First-principles data

We ran r²SCAN molecular dynamics on a primary knock-on oxygen atom in silicon dioxide (low-quartz structure, struck atom bound to 2 Si, 0 K box of 180 atoms, launched ca. 3° off the [10-10] direction and 28° off a direct hit on a bonded atom, Si lying 1.4 Å ahead at a lateral offset of 0.8 Å) (remark: this method missed its lab check in oxides; from the kinematics of one head-on collision with a free atom) and found that its E_min of Xe ions to transfer Ed (any surviving defect) is 88.3 eV and its minimum incident electron energy to transfer the threshold displacement energy (any surviving defect) is 207 keV.